Simulation summary

With AM05, we obtain for the (110) surface of Sr2AgGa (P4/mmm) (10.8 Å film) (remark: doubtful) a density of states within about 0.2 eV of the Fermi level of 0.644 states/eV per atom.

Calculations on a Fe dopant on a Cu site in Cu2HgSnTe4 (I-42m) (1 of 8 replaced) with vdW-DF2 (remark: doubtful: it includes the strain energy of another functional's geometry) yield a substitution energy of 0.43 eV.

With r²SCAN, we obtain for the (001) surface of tetragonal MgIr<sub>2</sub>O<sub>6</sub> (magnesium iridium oxide) (P4<sub>2</sub>/mnm, tetragonal) (d<sub>slab</sub> = 9.3 Å) a work function of 5.87 eV.

With HSE, we obtain for hexagonal Sc-Pt-Sn compound Sc<sub>3</sub>Pt<sub>2</sub>Sn<sub>3</sub> (P-62m, hexagonal) (remark: doubtful: it includes the strain energy of another functional's geometry) a formation energy of -1.02 eV/atom.

With HSE, we obtain for BaCoGa4 (Pmma) a density of states within about 0.4 eV of the Fermi level of 0.351 states/eV per atom.

With HSE, we obtain for orthorhombic Ag-Cu-Au-Sn compound AgCu<sub>2</sub>AuSn<sub>2</sub> (Cmcm, orthorhombic) a density of states within about 0.4 eV of the Fermi level of 0.265 states/eV per atom.

With HSE, we obtain for the (110) surface of monoclinic Zn<sub>2</sub>ZrF<sub>8</sub> (zinc zirconium fluoride) (C2/m, monoclinic) (d<sub>slab</sub> = 11.2 Å) a calculated smallest direct gap of 6.837 eV.

Calculations on orthorhombic Ru-Sn compound RuSn<sub>4</sub> (Ccce, orthorhombic) with GGA-PBEsol yield a density of states within about 0.2 eV of the Fermi level of 0.591 states/eV per atom.

Calculations on the (001) surface of monoclinic Ag-Zn-Ga compound Ag<sub>8</sub>Zn<sub>2</sub>Ga (C2/m, monoclinic) (d<sub>slab</sub> = 12.2 Å) with HSE (remark: doubtful: it includes the strain energy of another functional's geometry) yield a surface energy of 1.04 J/m2.

With HSE12, we obtain for Sn substituting for Al in trigonal Zr-Ru-Al compound ZrRuAl (P31m, trigonal) (on 1 of 9 sublattice sites) a density of states within about 0.4 eV of the Fermi level of 0.476 states/eV per atom.

Calculations on P substituting for S (3-fold site) in rhombohedral MgTi<sub>4</sub>S<sub>8</sub> (magnesium titanium sulfide) (R-3m, rhombohedral) (on 1 of 32 sublattice sites) with PET-OMat-S (machine-learned potential) yield a substitution energy of 1.68 eV.

With HSE, we obtain for antiferroelectric sodium cyanide a volume of 16.2 Å³/atom.

With GGA-PBEsol, we obtain for a (11-20) thin film of LaFe<sub>2</sub>Si (lanthanum iron silicide) (film thickness ~8 Å, plane indexed on the ordered lattice, Mn replacing the outermost Fe atoms) a net magnetic moment of 0.91 μB/atom.

With rVV10, we obtain for HfNbPtS6 (P3m1) a density of states within about 0.4 eV of the Fermi level of 0.268 states/eV per atom.

With v2-sregTM, we obtain for In substituting for Sn (site 2 of 4) in triclinic Au-Ga-Sn compound Au<sub>5</sub>GaSn<sub>4</sub> (P1, triclinic) (on 1 of 12 sublattice sites) a density of states within about 0.4 eV of the Fermi level of 0.391 states/eV per atom.

With GGA-PBEsol, we obtain for a neutral Au-site vacancy in tetragonal V-Ni-Au compound V<sub>2</sub>NiAu (P4/mmm, tetragonal) (32 atoms per supercell, pure elements as reference) a formation energy of 2.73 eV.

Calculations on tetragonal Ba-Mg-Pb compound BaMgPb (P4/nmm, tetragonal) with rSCAN yield a density of states within about 0.4 eV of the Fermi level of 0.187 states/eV per atom.

With r²SCAN, we obtain for Sc substituting for Sr in layered perovskite Sr2RuO4 (I4/mmm) (1 in 10) a substitution energy of -0.59 eV.

Calculations on the (100) surface of MgHgS2 (Pna21) (3.5 Å film) with HSE yield an electron affinity of 3.33 eV.

With DFT-LDA, we obtain for Zn substituting for Cu in stannite-type Cu<sub>2</sub>CdSiTe<sub>4</sub> (on 1 of 8 sublattice sites) (remark: doubtful) a substitution energy of -0.02 eV.

Calculations on the (110) surface of Mo2IrCo (P4/mmm) (5.7 Å film) with HISS yield a calculated band gap of 0.00 eV.

Calculations on monoclinic HgPb<sub>2</sub>Br<sub>4</sub> (mercury lead bromide) (C2/m, monoclinic) with HSE yield a calculated band gap of 2.08 eV.

Calculations on S substituting for O (next to 1 Ge and 2 Ti) in HfTiGe2O8 (Pmmm) (3.12% S) with HSE yield a calculated widest gap near the Fermi level of 2.095 eV and a calculated gap between filled and empty levels of 2.095 eV.

Calculations on neutral antisite Si on the Ge sublattice (site 2 of 4) in orthorhombic SnGe<sub>6</sub>Si (Amm2, orthorhombic) (32 atoms/cell) with r²SCAN yield a mean outward shift of the defect site's first shell of neighbours of -0.042 Å and a largest shift of a host atom of 0.044 Å.

Calculations on the (010) surface of orthorhombic GaAlN<sub>2</sub> (gallium aluminum nitride) (Pna2<sub>1</sub>, orthorhombic) (d<sub>slab</sub> = 9.4 Å) with r²SCAN yield a surface energy of 2.25 J/m2.

With r²SCAN, we obtain for a neutral F-site vacancy (site 1 of 4) in tetragonal barium tetrafluoridobromate(III) (I-4, tetragonal) (44 atoms/cell) a mean outward shift of the defect site's first shell of neighbours of -0.150 Å and a largest shift of a host atom of 1.110 Å.

With PBEsol+SOC, we obtain for monoclinic MnRuP<sub>4</sub> (manganese ruthenium phosphide) (P2/m, monoclinic) a density of states within about 0.4 eV of the Fermi level of 0.392 states/eV per atom, a largest spin moment on one atom of 1.018 μB and a largest orbital moment on one atom, in size of 0.020 μB.

Calculations on a neutral Co vacancy in Ru2CoPtAl4 (Cmmm) (32-atom cell, from the pure elements) with BEEF-vdW (remark: doubtful: it includes the strain energy of another functional's geometry) yield a formation energy of 1.34 eV.

Calculations on a neutral Se vacancy (next to 1 Ga and 3 Rh) in a sheet of RhGaSe3 (20-atom cell, from the pure elements) with HSE (remark: doubtful: it includes the strain energy of another functional's geometry) yield a formation energy of 2.71 eV.

With r²SCAN, we obtain for a neutral Ir-on-Zr antisite in Zr3IrGa5 (P31m) (27-atom cell, from the pure elements) a formation energy of 2.43 eV.

Calculations on Y2RuIr3Si4 (P-4m2) with HSE12s yield a density of states within about 0.4 eV of the Fermi level of 0.384 states/eV per atom.

With BEEF-vdW, we obtain for the (10-10) surface of hexagonal Y-Cu-Al compound Y<sub>2</sub>CuAl<sub>3</sub> (P6<sub>3</sub>/mmc, hexagonal) (d<sub>slab</sub> = 14.3 Å) a work function of 3.42 eV.